According to SOGGA, potassium silver aluminum fluoride (KAgAlF₆) (C2) has a formation energy of -2.52 eV per atom.
According to DFT-HSE06, the Li-Hf-Pt-In compound LiHfPtIn (F-43m) (using the LiHfPtAl cell parameters) has a calculated band gap of 1.75 eV.
At the WC level, lead titanium tin oxide (Pb₂TiSnO₆) (P4mm) (remark: doubtful: it includes the strain energy of another functional's geometry) shows a formation energy of -1.93 eV per atom.
At the DFT-PBEsol level, lutetium scandium gold oxide (LuScAu₂O₆) (P2/m) (under biaxial strain of +1.5% in the (100) plane) shows an energy relative to the unstrained cell of 6.310 meV/atom and a mean in-plane stress, positive in tension of 4.994 GPa.
According to mBEEF, Nb2MoRu9 (P-3m1) has a density of states within about 0.4 eV of the Fermi level of 0.993 states/eV per atom.
At the DFT-PBEsol level, barium calcium zinc oxide (BaCa₂ZnO₄) (Cmmm) shows a volume of 14.1 Å³ per atom.
At the DFT-r2SCAN level, Na8SeO3 (Pm-3m) shows a density of 2.591 g/cm³, a mean distance to the nearest neighbour of 2.497 Å, a lattice constant a of 5.841 Å, a mean distance from Se to its 8 nearest neighbours of 2.693 Å and a mean distance from O to its 8 nearest neighbours of 2.479 Å.
At the r²SCAN+SOC level, zirconium vanadium antimonide (ZrVSb) (I4/mmm) shows a density of states within about 0.2 eV of the Fermi level of 0.566 states/eV per atom.
At the DFT-PBEsol level, Pb₄SnS₄Se (R3m) (remark: doubtful: the gap is so narrow that the bands may be crossed or inverted) shows a calculated smallest direct gap of 0.036 eV.
According to DFT-r2SCAN, CaRuO4 (I41/a) has a lowest optical phonon at the zone centre (negative if imaginary) of 65.62 cm⁻¹.
At the mBEEF level, LaIrGa3 (I4mm) shows a volume of 19.5 Å³ per atom.
According to PBE0, magnesium silver tin telluride (MgAg₂SnTe₄) (I-4) (under uniaxial strain of -1.2% in the [100] direction) has a calculated band gap of 1.74 eV.
According to DFT-PBEsol, ScAl2N3 (P-6m2) (-1.5% uniaxial strain along [1-100]) has a lowest optical phonon at the zone centre (negative if imaginary) of 154.8 cm⁻¹.
According to DFT-PBEsol, γ-magnesium orthogermanate (under uniaxial strain of -3% in the [001] direction) has an energy relative to the unstrained cell of 6.084 meV/atom and a uniaxial stress, positive in tension of -6.258 GPa.
According to DFT-HSE06, InAl₂PAs₂ (P3m1) (under uniaxial strain of -1% in the [0001] direction) has a calculated smallest direct gap of 1.835 eV.
According to SevenNet-l3i5 (machine-learned potential), the Cd-Pd-Ga-Al compound Cd₄Pd₂GaAl (P-6m2) has a shear modulus (Hill average) of 15.57 GPa, a Young's modulus (Hill average) of 43.94 GPa, an elastic constant C11 of 124.9 GPa, an elastic constant C12 of 94.99 GPa, an elastic constant C13 of 58.04 GPa and an elastic constant C33 of 96.60 GPa.
At the DD-RSH-CAM level, MgZrTeO₆ (P312) ((11-20) biaxial strain, ε∥ = +3%, ε⊥ = 0) shows a calculated smallest direct gap of 5.886 eV.
According to DFT-HSE06, Al₂B₄N₅As (R3) has a calculated band gap of 4.37 eV.
At the PET-OMAD-S (machine-learned potential) level, GaAl₃AsSb₃ (P3m1) ([0001] axis strained by +2.4%, remaining dimensions unchanged) shows an energy relative to the unstrained cell of 5.480 meV/atom and a uniaxial stress, positive in tension of 2.597 GPa.
According to DFT-HSE06, ordered CuGa₀.₅Al₁.₅ (P-4m2) has a formation energy of -0.15 eV per atom.
According to DFT-HSE06, the In-Bi-Pt compound In₃BiPt (Cm) has a density of states within about 0.4 eV of the Fermi level of 0.376 states/eV per atom.
At the DFT-PBEsol level, Cd₂Hg₂SSe₂Te (Amm2) shows a bulk modulus of 50 GPa.
According to r²SCAN+D4, B₂NP (P-4m2) (under uniaxial strain of +2% in the [001] direction) has an energy relative to the unstrained cell of 5.041 meV/atom and a uniaxial stress, positive in tension of 9.657 GPa.
At the AM05 level, the Cd-Co compound Cd₄Co (I4/m) shows a density of states within about 0.2 eV of the Fermi level of 0.506 states/eV per atom.